Na2U3Po6 in C2/m, no. 12
functional: r²SCAN+rVV10
magnetization M: 0.73 μB/atom